First-principles data

Crystal & Symmetry & Case & Functional & Remark & Result \\
\hline
ordered GaP$_{0.5}$Sb$_{0.5}$ & C2/m & - & DFT (LDA) & - & density of states within about 0.4 eV of the Fermi level 0.410 states/eV per atom \\
ordered BaAg$_{2}$ZnSi$_{0.5}$Ge$_{0.5}$ & Pmm2 & 1 + 1 superlattice & r²SCAN+SOC & - & density of states within about 0.4 eV of the Fermi level 0.316 states/eV per atom \\
Hf$_{2}$HgN & P6$_{3}$/mmc & - & HSE12+SOC & - & density of states within about 0.4 eV of the Fermi level 0.240 states/eV per atom \\
Ti4Ga2GeC & P-6m2 & 2 + 2 superlattice & DFT (r2SCAN) & - & density of states within about 0.4 eV of the Fermi level 0.611 states/eV per atom \\
BaCa$_{2}$Zn$_{2}$CdIn & R$\bar{3}$m & 2 + 2 superlattice & DFT (r2SCAN) & - & density of states within about 0.4 eV of the Fermi level 0.604 states/eV per atom \\
TiNbMoRu$_{4}$Ag & P4/mmm & 1 + 1 superlattice & MS-PBEl & - & density of states within about 0.4 eV of the Fermi level 0.502 states/eV per atom \\
rock salt gallium telluride & - & - & DFT (LDA) & - & density of states within about 0.4 eV of the Fermi level 0.419 states/eV per atom \\
TaNiPt & C2/m & 2 + 2 superlattice & DFT (PBEsol) & - & density of states within about 0.4 eV of the Fermi level 0.500 states/eV per atom \\
ordered Pd$_{2}$Te$_{0.5}$S$_{0.5}$ & P$\bar{3}$m1 & 2 + 2 superlattice & DFT (r2SCAN) & - & density of states within about 0.4 eV of the Fermi level 0.514 states/eV per atom \\
BaHgGe & P6$_{3}$/mmc & - & MS2 & - & density of states within about 0.4 eV of the Fermi level 0.305 states/eV per atom \\
CoSnPb & P4/mbm & 1 + 1 superlattice & DFT (PBEsol) & - & density of states within about 0.4 eV of the Fermi level 0.743 states/eV per atom \\
LaYIr$_{2}$As$_{2}$ & Pmm2 & 2 + 2 superlattice & DFT (PBEsol) & - & density of states within about 0.4 eV of the Fermi level 0.570 states/eV per atom \\
Nb$_{2}$Mo$_{4}$Co$_{3}$Ru$_{3}$ & Pmm2 & 2 + 2 superlattice & SOGGA11 & - & density of states within about 0.4 eV of the Fermi level 1.097 states/eV per atom; spin polarisation near the Fermi level -0.67 %; largest spin moment on one atom 0.203 μB \\
SrNiCuAu & Pm & 1 + 1 superlattice & DFT (r2SCAN) & doubtful: the average over energy may be far from the value at the Fermi level itself, and can even change the other way & density of states within about 0.4 eV of the Fermi level 0.525 states/eV per atom \\
HfTiTe4 & C2/m & - & OFR2 & - & density of states within about 0.4 eV of the Fermi level 0.413 states/eV per atom \\
Ti$_{2}$SnP & P6$_{3}$/mmc & - & OFR2 & - & density of states within about 0.4 eV of the Fermi level 0.740 states/eV per atom \\
Zr$_{4}$Ta$_{2}$BiSb & P4/mmm & 1 + 1 superlattice & SCAN & - & density of states within about 0.4 eV of the Fermi level 0.663 states/eV per atom \\
ordered Ba$_{0.5}$Ca$_{0.5}$Ag$_{2}$ & Pmma & 2 + 2 superlattice & DFT (PBEsol) & - & density of states within about 0.4 eV of the Fermi level 0.432 states/eV per atom \\
CaMnAsH & P4/nmm & - & SCAN+rVV10 & - & density of states within about 0.4 eV of the Fermi level 0.373 states/eV per atom; spin polarisation near the Fermi level -15.50 %; largest spin moment on one atom 2.450 μB \\
Nb$_{3}$TaTiMo$_{2}$ & R3m & 1 + 1 superlattice & DFT (LDA) & - & density of states within about 0.4 eV of the Fermi level 1.102 states/eV per atom \\
Mn2Co2SiGe & P-6m2 & 1 + 1 superlattice & PBEsol+SOC & - & density of states within about 0.4 eV of the Fermi level 0.798 states/eV per atom; largest spin moment on one atom 2.288 μB; largest orbital moment on one atom, in size 0.024 μB \\
ZrVPt$_{4}$Ga$_{2}$ & P$\bar{3}$m1 & 2 + 2 superlattice & DFT (PBEsol) & - & density of states within about 0.4 eV of the Fermi level 0.581 states/eV per atom; shear modulus (Hill average) 54.25 GPa; Young's modulus (Hill average) 149.6 GPa; Poisson's ratio (Hill average) 0.379; longitudinal speed of sound in a polycrystal 4.503 km/s; transverse speed of sound in a polycrystal 1.991 km/s \\
Mg$_{2}$ZnAl$_{2}$ & P2/m & - & DFT (r2SCAN) & - & density of states within about 0.4 eV of the Fermi level 0.373 states/eV per atom \\
Y$_{2}$CrFeIn & Pmmm & 1 + 1 superlattice & OFR2 & - & density of states within about 0.4 eV of the Fermi level 0.960 states/eV per atom \\